First-principles data

Task: estimate the r2SCAN with semicore states result for an In atom (bonded to 6 O at 2.10 to 2.43 Å) in amorphous phase of In-Ga-Zn-O with 3:2:1 cation stoichiometry (defect-free, melt-quenched sample 6) (remark: such values missed their lab check, which had only other elements; a learned potential made the glass; the sign means little, as η is near 1).
Answer: quadrupole coupling constant C_Q of ¹¹⁵In 262 MHz